First-principles data

crystal & case & theory & remark & log10 of the reverse-reaction rate per second with zero-point vibrational energy correction, 125 °C & log10 of the reverse-reaction rate per second with zero-point vibrational energy correction, 400 °C \\
\hline
(Ge)(O)(Si)Si dangling-bond center, with the DB on the central Si, near the SiO$_2$/Si$_{0.5}$Ge$_{0.5}$(001) interface (Si$_{0.5}$Ge$_{0.5}$ coherently strained to Si) & 0.7 Å into the Si0.5Ge0.5 from interface 2, total charge 0, reaction: Si-H + HF → Si-F + H2 & RPBE + transition-state theory with a kT/h prefactor & one path at one site in one model; the products have a lower arrangement; not checked against measurements & -6.1 & 1.9 \\